{"compound": "hexagonal YFI2", "space_group": "P63/mmc, #194", "system": "-1.5% biaxial strain in the (11-20) plane", "method": "rVV10", "volume [Å³ per atom]": 27.8}
{"compound": "trigonal CaMg5P4", "space_group": "P-3m1, #164", "system": "+2.4% biaxial strain in the (0001) plane", "method": "DFT (r2SCAN)", "calculated smallest direct gap [eV]": 2.310}
{"compound": "Hg4BrCl5I2", "space_group": "Fmm2", "method": "HSE06+D3(BJ)", "remark": "doubtful: it relaxed to a cell whose proportions differ from the given one's by over 8%", "hole mass (harmonic mean over directions) [m_e]": 1.350, "highest zone-centre vibration of the computed cell [cm⁻¹]": 264.3, "energy of mixing from Hg2Br3I and Hg2Cl3I in the Pmm2 structure [meV/atom]": 3.084}
{"compound": "trigonal KMgRhCl6", "space_group": "P312, #149", "system": "on the lattice of RbMgRhCl6", "method": "evGW0@PBEsol", "calculated band gap [eV]": 4.45}
{"compound": "rhombohedral Rb2CdSnBr6", "space_group": "R3, #146", "method": "vdW-DF3-opt1", "formation energy [eV per atom]": -1.46}
{"compound": "trigonal MgAg2Te2", "space_group": "P-3m1, #164", "method": "DFT (LDA)", "remark": "doubtful", "static dielectric constant": 24.4}
{"compound": "CuAu-type CuGaTe2", "method": "hybrid DFT (HSE06)", "lowest optical phonon at the zone centre (negative if imaginary) [cm⁻¹]": 57.27}
{"compound": "tetragonal K3AuI2", "space_group": "I4/mmm, #139", "method": "r2SCAN+D3(BJ)", "calculated band gap [eV]": 3.38}
{"compound": "orthorhombic LaPdPt4", "space_group": "Cmmm, #65", "system": "on the lattice of LaPdNi4", "method": "DFT (r2SCAN)", "remark": "without LO-TO splitting", "highest zone-center phonon frequency [cm⁻¹]": 365}
{"compound": "monoclinic LaSe2", "space_group": "C2/m, #12", "method": "DFT (LDA)", "lowest optical phonon at the zone centre (negative if imaginary) [cm⁻¹]": 54.74}
{"compound": "rhombohedral GaSb", "space_group": "R-3m, #166", "system": "+1% uniaxial strain along [0001]", "method": "PET-MAD-S 1.6 (machine-learned potential)", "volume [Å³ per atom]": 29.2}
{"compound": "Sc3Sb2", "space_group": "R-3m", "system": "on the lattice of Sc3Bi2", "method": "DFT (PBEsol)", "lowest optical phonon at the zone centre (negative if imaginary) [cm⁻¹]": 49.71}
{"compound": "orthorhombic W2CoNi", "space_group": "Pmm2, #25", "system": "on the lattice of W2RuNi", "method": "hybrid DFT (HSE06)", "remark": "without LO-TO splitting", "highest zone-center phonon frequency [cm⁻¹]": 233}
{"compound": "tetragonal Ba4Zn", "space_group": "I4/m, #87", "method": "PET-OMat-S (machine-learned potential)", "formation energy [eV per atom]": -0.06}
{"compound": "tetragonal MgHf2Au3", "space_group": "P4/mmm, #123", "method": "DFT (PBEsol)", "remark": "without LO-TO splitting", "highest zone-center phonon frequency [cm⁻¹]": 235}
{"compound": "Rb3SbSe4", "space_group": "I-43m", "method": "BEEF-vdW", "formation energy [eV per atom]": -0.90}